At the optB88-vdW//rev-vdW-DF2 level, CH$_{3}$O(ads) → HCHO(ads) + H(ads) on the Mo(111) surface (remark: not checked against measurements) shows a reaction energy (each species adsorbed separately) of -0.09 eV.